| Compound | Space group | Case | Functional | Remark | Result |
|---|---|---|---|---|---|
| I | P2/c | neutral I interstitial, 32-atom cell | HSE06+D3(BJ) | doubtful | net spin magnetisation per cell 1 μ_B |
| copper metasilicate | Pmma | Cu-site Zn, 1 in 8 | r2SCAN-L | not the ground state | net spin magnetisation per cell 7 μ_B; highest spin magnetic moment among all atomic sites 0.670 μ_B |
| K2BeO2 | P21/c | O-site N (next to 1 Be), 1 in 16 | DFT-PBEsol | - | net spin magnetisation per cell 1 μ_B; highest spin magnetic moment among all atomic sites 0.528 μ_B |
| CoTcCl6 | P-31m | neutral H at an interstitial site, 24-atom cell | rVV10 | doubtful | net spin magnetisation per cell 1 μ_B |